First-principles data

A Hf atom (bonded to 6 O at 2.05 to 2.26 Å and 1 N at 2.09 Å; bonded to the added N; 3.2 Å into the monoclinic HfO2(010) from the electrode's outer plane) at N on O's site (1.7 Å into the monoclinic HfO2(010) from the electrode's outer plane) in a stack of Mo(110)/m-HfO2(010)/Mo(110) MIM structure with 5.6 added oxygen atoms per nm² was studied in r²SCAN ΔSCF (remark: atoms' shifts narrowly missed their lab check; one small model of the interface; the oxide's binding energies are probably too high), where its Hf 4f XPS binding energy difference (solid vs. Fermi level minus gas-phase HfF4 vs. vacuum level) equals -9.17 eV.